## orthorhombic Hf3CN2(001) surface [Immm], 9.6-Å-thick slab
PBEsol results
mean density of states in a window of roughly ±0.2 eV centred on EF: 0.439 states/eV per atom

## tetragonal TaAs(100) surface [I41md], 3.4-Å-thick slab
PBEsol results
VBM depth below vacuum: 5.0 eV

## alpha-cristobalite SiO2(001) surface [P41212], 8.6-Å-thick slab
LDA results
VBM depth below vacuum: 8.2 eV
measured: SiO2 (amorphous): ionisation energy 9.4 eV

## rhombohedral TiVC2(10-10) surface [R-3m], 5.2-Å-thick slab
PW91 results
calculated band-gap energy: 0.0 eV

## orthorhombic TiW2(010) surface [Cmmm], 6.7-Å-thick slab
rev-vdW-DF2 results
work function: 4.8 eV

## InSc3Al2N6 [P3m1], Fe substituting for Sc (site 2 of 3), 1 in 9
PBE results
unit cell dimension a: 3.402 Å
unit-cell parameter c: 15.94 Å
average distance from the dopant site to its 4 nearest neighbors: 1.970 Å
per-atom volume change ΔV/V0: -1.257 %

## Cd3Hg2S5 [R3m], neutral S-on-Hg antisite (site 2 of 2), 30-atom cell
PBE+D3 results
calculated widest gap in the density of states around EF: 0.488 eV
calculated E_gap (HOMO-LUMO): 0.488 eV

## Ta3Nb3C2N4 [Cm]
PBE results
D_calc: 10.59 g cm⁻³
mean nearest-neighbor separation: 2.100 Å
unit cell dimension a: 7.855 Å
unit-cell edge length b: 9.229 Å
unit-cell parameter c: 5.223 Å
β angle of the conventional unit cell: 131.7 °

## Ti2CN [Pmmn], (010) surface, 6.4 Å film
PBEsol results
calculated band-gap energy: 0.0 eV

## ZrSiS [P4/nmm], (100) surface, 5.3 Å film
PBE results
work function: 4.5 eV

## rhombohedral PbMgSSe(11-20) surface [R3m], 8.0-Å-thick slab
rSCAN results
EA: 3.2 eV

## rhombohedral MoIr [R-3m], neutral interstitial H atom (H_i), 32-atom simulation cell
WC results
mean density of states in a window of roughly ±0.4 eV centred on EF: 0.805 states/eV per atom

## monoclinic CoPtGeSi(100) surface [P21], 14.3-Å-thick slab
LDA results
remark: doubtful: it includes the strain energy of another functional's geometry
specific surface energy: 1.1 J/m²

## HfSnO4 [P21/m], (010) surface, 3.5 Å film
PBE0@PBE results
calculated minimum vertical band gap: 5.259 eV

## monoclinic AlTaO4(001) surface [P2/c], 9.8-Å-thick slab
r²SCAN results
EA: 3.6 eV

## monoclinic Ta3Nb3C5N [Pm]
PBE results
calculated band-gap energy: 0.0 eV

## InAlGa2O6 [R3]
PW91 results
volume per atom: 10 Å^3/atom

## Sn2Si3C5 [P3m1], B substituting for C (site 5 of 5), 1 in 15
PBE results
substitutional energy: 1.2 eV

## monoclinic Lu4S5O(100) surface [C2], 14.7-Å-thick slab
HSE06+D3(BJ) results
calculated minimum vertical band gap: 3.661 eV

## monoclinic CuAl5(001) surface [P2/m], 13.3-Å-thick slab
PW91 results
work function: 4.0 eV

## KFe2As2 [I4/mmm]
PBEsol results
mean density of states in a window of roughly ±0.2 eV centred on EF: 0.824 states/eV per atom
spin polarisation of the electronic states near the Fermi level: -64.01 %
maximum spin magnetic moment on a single atom: 0.859 μ_B

## PbSn [F-43m]
RPBE results
mean density of states in a window of roughly ±0.4 eV centred on EF: 0.228 states/eV per atom

## YScN2 [P4/nmm], (100) surface, 6.7 Å film
PET-MAD-S 1.6+D3(BJ) (machine-learned potential) results
specific surface energy: 2.6 J/m²

## hexagonal Ge3Si3N8 [P-6]
HSE06 results
calculated band-gap energy: 4.5 eV